compound  space group  system  method  remark  result  measured
haradaite (SrVSi2O7)  -  -  PBEsol  -  maximum atom-resolved spin moment 0.736 μB  -
chalcopyrite MgGeSb2  -  -  PBEsol  -  ΔHf -0.03 eV/atom  -
NbW2CN2  Amm2  -  r2SCAN  -  ΔHf -0.66 eV/atom  -
Sn2S3Se  #8  -  PET-MAD-S 1.6+D3(BJ) (machine-learned potential)  -  volume per atom 23.7 Å³ per atom  -
CaNbB4  #191  (11-20) face, film 9.3 angstroms in thickness  SOGGA  -  electronic DOS in a window of about ±0.2 eV centered on the Fermi energy 0.387 states/eV per atom  -
Ag2SbTe2Se  #36  (010) face, film 10.8 angstroms in thickness  TM  -  work function φ 4.77 eV  -
zincblende BeO  -  -  LAK  doubtful: it includes the strain energy of another functional's geometry  ΔHf -2.97 eV/atom  BeO (bromellite, P63mc): formation enthalpy = -145.7 kcal/mol, or -3.159 eV/atom
FeVO4  #119  neutral Fe-on-vanadium antisite (Fe_V), 24 atoms/cell  HSEsol  doubtful  calculated largest gap near EF 2.038 eV  undoped FeVO4 (phase I, P-1): band gap = 2.1 eV
AuAg2  Fddd  Cd substituting for Ag (next to 8 Ag and 4 Au), 1 in 16  LDA  -  electronic DOS in a window of about ±0.4 eV centered on the Fermi energy 0.280 states/eV per atom  -
RbSnInCl6  P312  -  r²SCAN+D3(BJ)+SOC  -  calculated minimum vertical band gap 3.382 eV  -
Pd3Se  #63  -  r²SCAN-L  -  electronic DOS in a window of about ±0.2 eV centered on the Fermi energy 0.387 states/eV per atom  -
BiAsSe  #62  (110) face, film 7.0 angstroms in thickness  PBEsol  -  IP 4.61 eV  -
Mg3Pt4Zn  #139  neutral Mg-on-Zn antisite (Mg_Zn), 32-atom supercell, referenced to the pure elements  r²SCAN+SOC  doubtful: it includes the strain energy of another functional's geometry  formation energy -0.50 eV  -
Ca2Nb2O7  #227  Ru at the Ca position (Ru_Ca), 1/8 substitution  PBEsol  -  calculated energy gap between occupied and unoccupied states 0.000 eV  -
ZrV3C4  R-3m  neutral V vacancy (site 1 of 2), 32-atom cell, from the pure elements  HSE06  doubtful: it includes the strain energy of another functional's geometry  formation energy 6.26 eV  -
Mo4W5Ir3Pt3Al9  #1  -  OFR2  -  calculated energy gap 0.00 eV  -